Computed values

Task: estimate the PET-OMAD-S (machine-learned potential) result for HfFeSi [Pnma] (remark: without LO-TO splitting).
Answer: highest-frequency Γ mode without LO–TO splitting 423 1/cm

Experimentally, LaC2 (CaC2 type, I4/mmm) at ambient pressure has a density of 5290 kg/m³. Experimentally, LaC2 (body-centred tetragonal, I4/mmm) at ambient pressure has a = 3.95, c = 6.585 Å.
Task: estimate the PBEsol result for tetragonal LaC2 (12 GPa).
Answer: a-axis lattice constant 3.746 angstrom, lattice constant c 6.388 angstrom, mass density 6.036 g/cm3, average nearest-neighbor distance ⟨dNN⟩ 1.709 angstrom, minimum first-shell distance around C 1.290 angstrom and maximum first-shell bond length around carbon 1.290 angstrom

Task: estimate the optB86b-vdW result for HfSnO4 [I41/amd].
Answer: calculated lowest direct band-gap energy E_dir 2.593 eV

Q: What does vdW-DF-cx give for LiTlGe [F-43m]?
A: The bulk modulus is 39 GPa.

Task: estimate the r2SCAN result for rocksalt LaS [Fm-3m] (under biaxial strain of -1.6% in the (001) plane).
Answer: ab-plane ρ × λ 10.97 10⁻¹⁶ Ω m², ρ0 × λ (∥ c) 11.64 10⁻¹⁶ Ω m², E_strain 9.650 meV/atom and avg. in-plane stress (+ = tension) -3.952 GPa

Task: estimate the PBEsol result for B11 TiCu.
Answer: ab-plane ρ × λ 9.474 10⁻¹⁶ Ω m² and ρ0 × λ (∥ c) 13.85 10⁻¹⁶ Ω m²

Task: estimate the PBE result for cubic perovskite RbZnF3 [Pm-3m] (remark: doubtful).
Answer: hole effective mass (harmonic mean over directions) 1.175 mₑ

Task: estimate the PBEsol result for NbGeSb [P4/nmm].
Answer: basal-plane ρe-ph at 300 K 32.47 micro-ohm cm, c-axis resistivity due to electron-phonon scattering at 300 K 48.53 micro-ohm cm, EPC constant λ 0.145 and mean free path of electrons at 300 K 12.71 nm

Q: What does rev-vdW-DF2 give for LiIrIn2 [Fm-3m]?
A: The elastic stiffness c44 is 66.60 GPa, the isotropic Poisson ratio (VRH) is 0.343, the longitudinal acoustic velocity (polycrystalline average) is 3.888 km s⁻¹, the polycrystalline shear wave velocity is 1.901 km s⁻¹ and the θD from the mean sound velocity is 245.3 K.

Q: What does PET-MAD-S 1.6 (machine-learned potential) give for zinc-blende GaSb [F-43m] (+2% biaxial strain in the (001) plane)?
A: The E_strain is 5.382 meV/atom and the avg. in-plane stress (+ = tension) is 1.469 GPa.

Q: What does PBEsol give for HfNb2C [P6_3/mmc]?
A: The density of states N(E) averaged over approximately EF ± 0.2 eV is 1.004 states/eV per atom.

Q: What does PBE give for ordered In0.5Al0.5P [P3m1]?
A: The hole effective mass (harmonic mean over directions) is 0.290 mₑ.

When SnO2 (P42/mnm) is measured, the thermal conductivity is 30.4 W/(m K) (328 K), the thermal conductivity is 55 W/(m K) (rutile, in the basal plane) and the thermal conductivity is 51.4 W/(m K) (tetragonal, single crystal, along c, 298 K, laser flash).
Q: What does PBEsol give for cassiterite (SnO2)?
A: The lowest zone-center optical phonon frequency (negative if imaginary) is 101.8 1/cm, the mean κ_lat (T = 300 K) is 36.23 W/(m·K), the phonon thermal conductivity κph in the plane normal to c at 300 K is 30.31 W/(m·K), the c-axis κ_lat at 300 K is 48.06 W/(m·K) and the directionally averaged lattice thermal conductivity at 300 K without isotope scattering is 38.13 W/(m·K).

Task: estimate the PBEsol result for B2 RuAl [Pm-3m] (5 GPa).
Answer: EPC constant λ 0.358 and mean free path of electrons at 300 K 9.362 nm

Q: What does PBEsol give for WTaCSi [P3m1] (remark: without LO-TO splitting)?
A: The highest-frequency Γ mode without LO–TO splitting is 650 1/cm.

Task: estimate the PBEsol result for AlNiBN [P4/nmm].
Answer: formation energy -0.40 eV/atom